Calculated properties

r2SCAN gives C15 LaRh2 (#227) a density ρ of 10.23 g/cc, an E_compound − E_competing phases of -93 meV per atom, an E_coh per atom of 5.66 eV atom⁻¹ and a DOS(EF) of 0.43 per eV per atom.

r²SCAN+rVV10 predicts that Zn2NI (Pnma) has a density ρ of 5.78 g/cc, an E_compound − E_competing phases of -60 meV per atom and an E_coh per atom of 2.76 eV atom⁻¹.

r2SCAN gives NbPtAu (I4mm) a density ρ of 16.12 g/cc, an E_compound − E_competing phases of 38 meV per atom, an E_coh per atom of 5.61 eV atom⁻¹ and a DOS(EF) of 0.53 per eV per atom.

In experiments on Cu2MnIn (Fm-3m), the density is 8.24 g/cm³ (Heusler). r2SCAN predicts that Cu2MnIn (Fm-3m) has a density ρ of 8.39 g/cc, an E_coh per atom of 3.41 eV atom⁻¹ and a DOS(EF) of 0.34 per eV per atom.

Experimentally, BaZrO3 (Pm-3m) has a density of 6.26 g/cm³ (pycnometry). r2SCAN predicts that cubic BaZrO3 (Pm-3m) has a density ρ of 6.18 g/cc, an E_compound − E_competing phases of -52 meV per atom and an E_coh per atom of 6.85 eV atom⁻¹.

In the lab, RhSi (P213) shows a density of 8.51 g/cm³ (cubic). r2SCAN gives B20 rhodium silicide (#198) a density ρ of 8.48 g/cc, an E_compound − E_competing phases of 39 meV per atom, an E_coh per atom of 5.86 eV atom⁻¹ and a DOS(EF) of 0.12 per eV per atom.

rev-vdW-DF2 predicts that K2CuRhCl6 (#12) has a density ρ of 3.17 g/cc.

r²SCAN+rVV10 gives LiVF6 (#148) a density ρ of 3.16 g/cc, an E_compound − E_competing phases of -62 meV per atom and an E_coh per atom of 4.56 eV atom⁻¹.